B1WC run on In2La2SeS5 (Cm) finished: calculated direct band gap = 1.266 eV
HSE06 run on Ru2BaAsP (I4mm) finished: calculated E_gap = 0.00 eV
PBEsol run on CdMg2BN3 (P6_3/mmc) finished: calculated E_gap = 0.00 eV
PET-OMat-S (machine-learned potential) run on V2CSb (P6_3/mmc) finished: min. optical phonon freq. at Γ (imag. as negative) = 74.67 cm-1
r²SCAN run on InCu2AgNi2 (P-6m2) finished: density of states N(E) averaged over approximately EF ± 0.2 eV = 0.491 states/eV per atom
LDA run on V2NiMnO7 (C2), -4.5% uniaxial strain along [001], other dimensions held (remark: not the ground state) finished: largest on-site spin moment = 4.384 μ_B
HSE06 run on SnGaLaCa (Amm2) finished: min. optical phonon freq. at Γ (imag. as negative) = 79.30 cm-1
PBEsol+DMFT run on Sn3VS2Se6 (P2/m) finished: maximum long-time d-shell magnetic moment in the paramagnetic phase = 1.243 μ_B, maximum instantaneous local moment of a d shell = 2.058 μ_B, m*/m_band = 1.971